Calculations on the splitting of adsorbed SiClF2 into adsorbed SiF2 and one chlorine adatom on the silicon-terminated (210) face of HfSi (axis lengths b < c < a) with rev-vdW-DF2 yield a Si-Cl distance in the transition state (breaking bond) of 2.93 Å, a magnitude of the transition state's imaginary frequency (rigid slab) of 69 cm-1, a net Bader charge on the adsorbate in the transition state of -0.93 e and a zero-point correction to the forward barrier of -0.01 eV.
Calculations on SiH3Cl* → SiH3* + Cl*, Co/Si-terminated CoSi(100), 1.3 iPr-amd nm⁻² precoverage (1.56 nm² cell, iPr-amd: N,N'-diisopropylacetamidinate) with rev-vdW-DF2 (remark: the barrier may be too high, as the path starts above the reactants' lowest state) yield a Si-Cl distance in the transition state (breaking bond) of 2.60 Å, a magnitude of the transition state's imaginary frequency (rigid slab) of 67 cm-1, a net Bader charge on the adsorbate in the transition state of -0.43 e and a zero-point correction to the forward barrier of -0.03 eV.
Calculations on Cl transfer to the surface (SiH3Cl* → SiH3* + Cl*) on the Si-terminated (112) slab of tetragonal MoSi2 with a preadsorbed F layer of 16.9 atoms nm⁻² (in-plane cell area 1.24 nm²) with rev-vdW-DF2 (remark: the layer has a lower arrangement that the search missed; the surface itself rearranges; may include a further rebuilding of the surface) yield a Si-Cl distance in the transition state (breaking bond) of 2.88 Å, a magnitude of the transition state's imaginary frequency (rigid slab) of 149 cm-1, a net Bader charge on the adsorbate in the transition state of -0.26 e and a zero-point correction to the forward barrier of -0.02 eV.